Al2O3 on (0001)-oriented Al0.25Ga0.75N, Ga atom (bonded to 4 N at 1.86 to 2.00 Å; 1.9 Å from the defect's centre; 1.6 Å into the Al0.25Ga0.75N from the interface at the N face (000-1) of Al0.25Ga0.75N) at an N dangling bond (backed by three Ga) (charge -1; 1.0 Å into the Al0.25Ga0.75N from the interface at the N face (000-1) of Al0.25Ga0.75N) in a stack | r2SCAN ΔSCF on HSE06 geometries (remark: atoms' shifts narrowly missed their lab check; one small model of the interface; the glass has partly ordered) | Ga 2p CLS vs. the mean BE in the defect-free Al0.25Ga0.75N interior: -0.66 eV